Computed values

1. carbon dioxide (No. 15), pressure: 1.5 GPa: HSE06+D3(BJ) effective mass of electrons 0.69 m₀
2. In3Al2P3As2 (No. 160), -3.6% equibiaxial strain in (0001), other strain components zero: DFT-PBEsol effective mass of electrons 0.34 m₀
3. 10H-zinc sulphide: DFT-PBEsol effective mass of electrons 0.17 m₀; vs experiment: ZnS (hexagonal (C6v)): electron mass 0.28 m_e (single crystal)
4. LiLuO2 (No. 141), -0.75% isotropic strain within the (110) plane: DFT-r2SCAN effective mass of electrons 0.45 m₀
5. As2S2Se (No. 166): r2SCAN+D3(BJ) (remark: doubtful) effective mass of electrons 0.19 m₀
6. CaF2 (Fm-3m): TASK effective mass of electrons 2.22 m₀
7. YCl3 (Pmmn): HLE17 effective mass of electrons 1.41 m₀
8. C6H2Cl2N2O (No. 19): DFT (LDA) effective mass of electrons 4.56 m₀